DFT results

HSE06 on r2SCAN geometries run on amorphous InGaZnO4, Zn atom (bonded to 5 O; to 4 O without the defect; 2.62 Å from the defect) at interstitial H (charge -1; as a hydroxyl; nearest metals Ga at 2.6 Å, Zn at 2.6 Å, Zn at 2.8 Å, In at 2.9 Å and In at 3.1 Å) (remark: such values missed their lab check; a learned potential made the glass; metals trap two of the electrons, and in HSE06 such forms are almost never as stable as charge +1) finished: C_Q(⁶⁷Zn) = 16.9 MHz